Simulation summary

Q: What does DFT-PBEsol give for cubic ZrAu<sub>3</sub>S<sub>4</sub> [P-43m, no. 215] (remark: without LO-TO splitting)?
A: The highest optical phonon frequency at Γ is 357 cm^-1.

Q: What does PET-OMat-S (machine-learned potential) give for monoclinic CoRuSb<sub>2</sub> [P2<sub>1</sub>/m, no. 11]?
A: The formation energy is -0.1 eV/atom.